DFT results

Task: estimate the HSE06 hybrid DFT result for the (Fe_i + Zn_Si) complex in diamond cubic silicon in Fd-3m, cubic (charge -1, spin 3/2, about C3v symmetry, nucleus: Si with 4 Si at 2.34 to 2.37 Å, 4.44 Å from the atom with the most spin, mean of 6 alike) (remark: the isotropic part lacks core polarization).
Answer: A_iso(²⁹Si) -2.91 MHz and axial spin-dipolar term b of the ²⁹Si A-tensor (A∥ = a_iso + 2b) -0.30 MHz